compound  symmetry  system  method  remark  result
Sn₅Ni₄Ge₃  P4̄3m, no. 215  uniaxial strain ∥ [001]: +1.6%  r2SCAN+SOC  -  E_strained − E_unstrained 1.837 meV atom⁻¹; uniaxial tensile stress (negative in compression) 2.052 GPa
TaMg₃N₃  Cmcm, no. 63  -2% (100) biaxial strain  DFT-r2SCAN  -  E_strained − E_unstrained 4.377 meV atom⁻¹; average in-plane normal stress (+ tensile, − compressive) -2.743 GPa
Be₄CsP₃  P4/mmm, no. 123  uniaxial strain ∥ [100]: -1%  DFT-PBEsol  -  E_strained − E_unstrained 0.794 meV atom⁻¹; uniaxial tensile stress (negative in compression) -1.508 GPa
scheelite-type LuVO4  I41/a  +1.2% biaxial strain in the (110) plane  r2SCAN-L  -  E_strained − E_unstrained 2.130 meV atom⁻¹; average in-plane normal stress (+ tensile, − compressive) 2.857 GPa
GaZn₂CuTe₄  I4̄2m, no. 121  under biaxial strain of +1.6% in the (100) plane, other dimensions fixed  Hartree-Fock  -  E_strained − E_unstrained 4.315 meV atom⁻¹; average in-plane normal stress (+ tensile, − compressive) 1.340 GPa
MgHfN2  R-3m  -1.5% uniaxial strain along [0001]  DFT-r2SCAN  -  E_strained − E_unstrained 3.070 meV atom⁻¹; uniaxial tensile stress (negative in compression) -5.696 GPa
ZrN  P6̄2m, no. 189  +2.4% (0001) biaxial strain  PET-OMAD-S (machine-learned potential)  -  E_strained − E_unstrained 19.44 meV atom⁻¹; average in-plane normal stress (+ tensile, − compressive) 9.811 GPa
PdPtNi2GeSi  P4mm  -2.4% uniaxial strain along [110]  MACE-MPA-0 (machine-learned potential)  -  E_strained − E_unstrained 4.862 meV atom⁻¹; uniaxial tensile stress (negative in compression) -5.051 GPa
Ge₂STe  Cm, no. 8  +0.5% (001) biaxial strain  DFT-PBEsol  -  E_strained − E_unstrained 0.254 meV atom⁻¹; average in-plane normal stress (+ tensile, − compressive) 0.361 GPa
FeSc₃O  Pm3̄m, no. 221  -1.5% (111) biaxial strain  PET-OMat-S (machine-learned potential)  -  E_strained − E_unstrained 5.247 meV atom⁻¹; average in-plane normal stress (+ tensile, − compressive) -3.192 GPa
BaLaNO  R3m  +1% biaxial strain in the (10-10) plane  TM  -  E_strained − E_unstrained 1.177 meV atom⁻¹; average in-plane normal stress (+ tensile, − compressive) 1.210 GPa
calcite CaCO3  R-3c  +0.75% biaxial strain in the (10-10) plane  PET-MAD-S 1.6 (machine-learned potential)  -  E_strained − E_unstrained 0.568 meV atom⁻¹; average in-plane normal stress (+ tensile, − compressive) 0.955 GPa
chalcopyrite ZnGeSb2  I-42d  +3% biaxial strain in the (001) plane, other dimensions held  PET-OMAD-S (machine-learned potential)  -  E_strained − E_unstrained 16.23 meV atom⁻¹; average in-plane normal stress (+ tensile, − compressive) 2.948 GPa
orthorhombic SnS  Pnma, no. 62  -1% (100) biaxial strain  DFT-PBEsol  doubtful: it relaxed to a cell whose proportions differ from the given one's by over 8%  E_strained − E_unstrained 1.379 meV atom⁻¹; average in-plane normal stress (+ tensile, − compressive) -0.956 GPa
Rh₂Ta  Cmmm, no. 65  -0.8% (001) biaxial strain  PET-OMAD-S (machine-learned potential)  -  E_strained − E_unstrained 2.280 meV atom⁻¹; average in-plane normal stress (+ tensile, − compressive) -3.151 GPa
chalcopyrite CdSnAs2  I-42d  +1.6% biaxial strain in the (110) plane  N12  -  E_strained − E_unstrained 4.094 meV atom⁻¹; average in-plane normal stress (+ tensile, − compressive) 1.548 GPa